Simulation summary

Crystal	Theory	Energy relative to the fluorite phase [meV per atom]
cotunnite-type calcium fluoride	LDA	31.75